Crystal, Space group, System, Theory, Remark, Magnetic moment per atom [μB/atom]
RbTiSe2, C2/c, -, PBEsol, -, 0.2
Mn6Co5Ge, Cmmm, "(010) surface, 12.1 Å film", r2SCAN, -, 2.4
NiRe2O8, P-3m1, -, vdW-DF2, -, 0.2
Pt2Co3Ni2Al7, P2/m, -, r2SCAN, -, 0.3
Fe8N, -, "(101)-oriented film, thickness of about 8 Å, with substitution of the outermost Fe by Co", PBEsol, -, 2.0
Zr8CrFe2Pt, C222, -, optPBE-vdW, -, 0.0
TiMnRhCo, F-43m, -, WC, -, 1.2
VSnS2Se2, Pm, "free-standing 2D crystal, 2-layer-thick film", r2SCAN, -, 0.2
SrRh2O6, P-31m, "(11-20) facet, 7.8 Å thick film", PBEsol, -, 0.1
Ga2V2O7, C2/m, "(110) surface, 14.6 Å film", PBEsol, -, 0.2
NiAsO4, I41md, -, PBEsol+SOC, -, 0.2
WCo3, -, "(100)-oriented film, ~8 Å thick ({0001} of the parent hexagonal lattice)", PBEsol, -, 0.4
Co2Pt4Ni3, C2/m, -, r2SCAN, -, 0.9
double perovskite Sr2InReO6, -, -, HSE06, -, 0.2
NdZnAsO, P4/nmm, "(101) facet, 3.6 Å thick film", HSE06, -, 0.8
WFe2Al, P4/mmm, "(110) facet, 4.0 Å thick film", HSEsol, -, 1.2
Ti5Co3Al2, P4/mmm, -, r2SCAN, doubtful: two programs disagree under PBEsol, 0.5
MgNi3, P63/mmc, "(10-10) facet, 8.9 Å thick film", PBEsol, -, 0.3
MnCu3Al6, P3m1, "(11-20) facet, 8.2 Å thick film", PBEsol, -, 0.2
IrCo3Ni2, P3m1, -, mTASK, -, 1.3
KNaSmTaO5, P4/nmm, "(100) facet, 5.7 Å thick film", r2SCAN, -, 0.6
Ni3Cu, R-3m, "(11-20) facet, 7.4 Å thick film", WC, -, 0.5
CoPt4Ni4, I4/mmm, "(100) facet, 4.0 Å thick film", HISS, -, 1.0
Y2CoZn, P4/mmm, "(110) facet, 7.2 Å thick film", r2SCAN, -, 0.2
RbCrCl3, C2/c, "(100) surface, 12.0 Å film", HSE06, not the ground state, 0.8
K2VBr6, Fm-3m, -, PBEsol, -, 0.1
Ca4FeMnNiC5, Cm, -, r2SCAN, -, 0.4
RuNi2Cu, R3m, "(11-20) surface, 5.1 Å film", PBEsol, doubtful, 0.3
AgMnSe2, P-3m1, "(10-10) facet, 6.5 Å thick film", optB88-vdW, -, 1.0
ZnVO3, Pnma, -, AM05, -, 0.2
U4ReOsAl6, P-3m1, -, r2SCAN, -, 0.9
Ti2V4W3, P-3m1, "(10-11) facet, 10.2 Å thick film", r2SCAN+D3(BJ), doubtful, 0.5